Calculated properties

Compound & Symmetry & Functional & Remark & Hole mass (harmonic mean over directions) [m_e] \\
\hline
calcium trisulfide (CaS$_{3}$) & Aea2 & GLLB-SC & - & 0.802 \\
gallium orthoniobate (GaNbO$_{4}$) & F$\bar{4}$3m & BLYP & doubtful & 3.729 \\